Calculated properties

Within DD-PBE0 on HSE06 geometries, Mo on a lattice site (Mo<sub>Si</sub>) in Si (charge -1, spin 1/2, about D2d symmetry, nucleus: Si with 4 Si at 2.36 Å, 6.67 Å from the atom with the most spin, mean of 8 alike) is found to have a net unpaired spin inside the atomic Voronoi polyhedron of 0.000 electrons.